Simulation summary

Task: estimate the ωB97X-D3(BJ) result for the gas-phase abstraction Ru(EtCp)(dmpd) + F → Ru(cyclo[C(CH2CH2)CHCHCHCH])(dmpd) + HF (dmpd: 2,4-dimethylpentadienyl).
Answer: charge on Ru in the first product from Hirshfeld population analysis 0.38 e, F-H distance (new bond, second product) 0.93 Å, Mayer's bond order for the new fluorine-hydrogen bond in the second-listed product 0.97 and q(F) (Hirshfeld, second product) -0.22 e